{"formula": "t-phase (P42/nmc) ZrO₂ with Sc dopants on 6.25% of cation sites and both compensating (1.56%) and uncompensated (1.56%) vacancies on the O sublattice", "case": "stress-free, one quasi-random Zr30Sc2O62 cell", "xc": "HSE06", "remark": "not checked against measurements", "shortest pseudocubic lattice parameter [Å]": 5.070, "b_pc (a_pc ≤ b_pc ≤ c_pc) [Å]": 5.070, "pseudocubic long-axis length [Å]": 5.176}
{"formula": "B-doped tetragonal (P42/nmc) Hf₀.₅Zr₀.₅O₂ with B on 12.5% of cation sites and compensating vacancies on 3.12% of O sites", "case": "stress-free, one quasi-random Hf14Zr14B4O62 cell", "xc": "r2SCAN", "remark": "not checked against measurements; the tetragonal cell is distorted, and is tetragonal only on average", "shortest pseudocubic lattice parameter [Å]": 4.972, "b_pc (a_pc ≤ b_pc ≤ c_pc) [Å]": 5.011, "pseudocubic long-axis length [Å]": 5.277}
{"formula": "La-doped tetragonal (P42/nmc) Hf₀.₅Zr₀.₅O₂ with La on 6.25% of cation sites and compensating vacancies on 1.56% of O sites", "case": "clamped to the polar phase's (111) plane at 0% biaxial strain, in its own lowest orientation, one quasi-random Hf15Zr15La2O63 cell", "xc": "r2SCAN", "remark": "not checked against measurements; the tetragonal cell is distorted, and is tetragonal only on average", "shortest pseudocubic lattice parameter [Å]": 5.120, "b_pc (a_pc ≤ b_pc ≤ c_pc) [Å]": 5.131, "pseudocubic long-axis length [Å]": 5.247}
{"formula": "tetragonal (P42/nmc) ZrO2 with In on 6.25% of the cation sites and compensating vacancies on 1.56% of the O sites", "case": "clamped to the polar phase's (111) plane at 0% biaxial strain, in its own lowest orientation, one quasi-random Zr30In2O63 cell", "xc": "PBEsol", "remark": "not checked against measurements", "shortest pseudocubic lattice parameter [Å]": 5.077, "b_pc (a_pc ≤ b_pc ≤ c_pc) [Å]": 5.082, "pseudocubic long-axis length [Å]": 5.189}